Simulation summary

## monoclinic Y₆SbAs₂Se₃ in C2/m
r2SCAN+rVV10 results
Y 4d PDOS at E_F (states/eV/Y atom): 0.56
Sb 5s PDOS at E_F (states/eV/Sb atom): 0.005
Sb 5p PDOS at E_F (states/eV/Sb atom): 0.12
As 4s PDOS at E_F (states/eV/As atom): 0.003
As 4p PDOS at E_F (states/eV/As atom): 0.061
Se 4p PDOS at E_F (states/eV/Se atom): 0.072

## MoOF in P3m1
r2SCAN+U+rVV10 shifted to the HSE06 gap results
refractive index extrapolated to infinite wavelength: 2.09
high-frequency relative permittivity: 4.35
RI at 589 nm: 2.17
long-wavelength Δn: 0.253
refractive-index anisotropy at 589 nm: 0.289
Abbe number: 13

## orthorhombic VRb₂Cl₃F in Immm
r2SCAN+U+rVV10 results
b-axis hole effective mass: 19 m0
hole eff. mass (a direction): 30 m0

## CaLaNi2 in Amm2
DFT (r2SCAN) results
mean Bader effective charge Q_B of Ca: 1.27 e
mean Bader effective charge Q_B of La: 1.14 e
mean Bader effective charge Q_B of Ni: -1.21 e

## orthorhombic PuRh₃O₆ in Cmmm
hybrid DFT (HSE06) results
calculated band gap: 0.0 eV

## cubic Ga₂Ni₆Nd₃ in Im-3m
DFT (r2SCAN) results
unscreened plasma energy of the conduction electrons: 2.02 eV
lowest plasmon energy ħω_pl: 13.77 eV
negative of the ratio of the real to the imaginary part of the permittivity at 633 nm: 0.56
solar absorptance of an opaque sample: 37 %
daylight transmittance of a 10 nm film: 24 %
⟨ε_2^inter⟩ (800–2500 nm): 49

## trigonal ordered Rb₀.₅K₀.₅TlTe in P-3m1
r2SCAN+rVV10 results
Tl–Te nearest-neighbor distance: 3.32 Å
K–Tl nearest-neighbor distance: 3.72 Å
Rb–K nearest-neighbor distance: 3.76 Å

## C13H13F2IN2 in P-1
r2SCAN+rVV10 results
formation enthalpy: -0.2 eV/atom